crystal	symmetry	case	method	remark	formation enthalpy [eV]
Sc4SnC2Se	P-6m2	neutral Sc vacancy (site 2 of 2), 32-atom cell, from the pure elements	r2SCAN+SOC	doubtful: it includes the strain energy of another functional's geometry	5.89
Bi4 Pt2 Rh1	C2/m, no. 12	neutral bismuth antisite on the rhodium site (BiRh), supercell size: 28 atoms, reference: pure elements	DFT (PBEsol)	-	2.18
Ge5 Si7	P2, no. 3	neutral silicon vacancy (VSi) (site 2 of 5), 48-atom supercell, Ge-rich conditions	r2SCAN+SOC	doubtful: it includes the strain energy of another functional's geometry	3.52
silver antimonate	C2/m, no. 12	neutral silver antisite on the antimony site (AgSb), supercell size: 30 atoms, reference: pure elements	DFT (PBEsol)	-	5.78
As1 Fr1 Zn1	P63/mmc, no. 194	neutral zinc vacancy (VZn), supercell size: 24 atoms, reference: pure elements	DFT (PBEsol)	doubtful	1.76
Al1 Nb1 Pd14	P4/mmm, no. 123	neutral palladium vacancy (VPd) (site 2 of 5), supercell size: 32 atoms, reference: pure elements	HSE06 hybrid DFT	doubtful: it includes the strain energy of another functional's geometry	1.38
HfSnPtSe6	Cm	neutral H interstitial, 27-atom cell, from the pure elements	rVV10	-	0.71
O4 W1 Zr1	I41/amd, no. 141	neutral neon in an interstitial position (Ne_{i}), supercell size: 24 atoms, reference: pure elements	PET-OMAD-S (machine-learned potential)	-	4.06
Mg3 Rh4 Ti1	P4/mmm, no. 123	neutral rhodium vacancy (VRh), supercell size: 32 atoms, reference: pure elements	PET-MAD-S 1.6 (machine-learned potential)	-	2.01
In1 N2 Zr4	Cmcm, no. 63	neutral nitrogen vacancy (VN), supercell size: 28 atoms, reference: pure elements	PET-OMat-S (machine-learned potential)	-	3.97
Co8 Ta3 Ti1	P-4m2, no. 115	neutral titanium antisite on the tantalum site (TiTa) (next to 12 Co and 4 Ta), supercell size: 24 atoms, reference: pure elements	MACE-MPA-0 (machine-learned potential)	-	-0.29
PdGeTe	P213	neutral Ge-on-Pd antisite, 24-atom cell, from the pure elements	PET-MAD-S 1.6 (machine-learned potential)	-	1.53
C4 Nb3 Ta5	Cm, no. 8	neutral niobium vacancy (VNb) (site 1 of 3), supercell size: 36 atoms, reference: pure elements	r2SCAN meta-GGA	-	4.97
Co7 Ge3 Hf4 Si3	R3m, no. 160	neutral hafnium vacancy (VHf) (12-fold site), supercell size: 34 atoms, reference: pure elements	SevenNet-0 (machine-learned potential)	-	3.28
Al1 In5 N3 P3	P3m1, no. 156	neutral indium antisite on the phosphorus site (InP) (site 3 of 3), supercell size: 36 atoms, reference: pure elements	DFT (PBEsol)	-	3.54
As1 In4 P1 Sb2	I-42m, no. 121	neutral phosphorus self-interstitial (P_{i}), supercell size: 32 atoms, reference: pure elements	r2SCAN meta-GGA	doubtful	2.08
Li1 S1 Se1 Tl1	I212121, no. 24	neutral sulfur antisite on the selenium site (SSe), supercell size: 32 atoms, reference: pure elements	HSE06 hybrid DFT	-	0.00
Sr3Ca4Zn	P4/mmm	neutral C interstitial, 32-atom cell, from the pure elements	r2SCAN+D3(BJ)-ATM	-	0.42
Mg5Rh6Bi	C2/m	neutral Mg-on-Rh antisite (8-fold site), 36-atom cell, from the pure elements	AM05	doubtful: it includes the strain energy of another functional's geometry	0.38
Al4 Ir5 Mo1	P4/mmm, no. 123	neutral iridium vacancy (VIr) (site 3 of 3), supercell size: 40 atoms, reference: pure elements	r2SCAN meta-GGA	-	1.61
Pb4S3Te	Pm	neutral Pb vacancy (site 1 of 4), 32-atom cell, from the pure elements	r2SCAN+rVV10	-	2.49
Pd9Ni2Au	P4/mmm	neutral Pd-on-Au antisite, 48-atom cell, from the pure elements	MACE-MPA-0 (machine-learned potential)	-	0.13
Au1 Fe2 Rh1	P4/mmm, no. 123	neutral iron antisite on the rhodium site (FeRh), supercell size: 32 atoms, reference: pure elements	DFT (PBEsol)	-	0.41
Ca1 Mg8 Y3	P3m1, no. 156	neutral yttrium vacancy (VY) (next to 12 Mg and 4 Y), supercell size: 36 atoms, reference: pure elements	OFR2	doubtful: it includes the strain energy of another functional's geometry	2.02
Ag1 Au4 Ga2 La1	R-3m, no. 166	neutral lanthanum self-interstitial (La_{i}), supercell size: 32 atoms, reference: pure elements	r2SCAN meta-GGA	doubtful	1.37
Ge3 Sn4	P1, no. 1	neutral lithium in an interstitial position (Li_{i}), 28-atom supercell, Ge-rich conditions	BEEF-vdW	doubtful: it includes the strain energy of another functional's geometry	-0.12
Al3 As1 Sb2	P63mc, no. 186	neutral antimony self-interstitial (Sb_{i}), supercell size: 48 atoms, reference: pure elements	r2SCAN+D4	doubtful: it includes the strain energy of another functional's geometry	3.42
Ca2Cu4ZnSi3	P-4m2	neutral Zn-on-Cu antisite (site 2 of 3), 30-atom cell, from the pure elements	N12	doubtful: it includes the strain energy of another functional's geometry	0.01
Cr5 Mo4	I4/mmm, no. 139	neutral chromium vacancy (VCr) (8-fold site), 27-atom supercell, Mo-rich conditions	DFT-LDA	doubtful: it includes the strain energy of another functional's geometry	3.21
C1 Ge10 Si5	Pm, no. 6	neutral germanium vacancy (VGe) (site 6 of 10), supercell size: 64 atoms, reference: pure elements	DFT (PBEsol)	-	1.72
As4 Ga3 In3 Sb2	Pmm2, no. 25	neutral indium vacancy (VIn) (site 2 of 3), supercell size: 24 atoms, reference: pure elements	r2SCAN meta-GGA	-	2.50
Ga3 La2 Sn1 Zn4	P-4m2, no. 115	neutral zinc vacancy (VZn) (site 3 of 3), supercell size: 30 atoms, reference: pure elements	DFT (PBEsol)	doubtful	0.43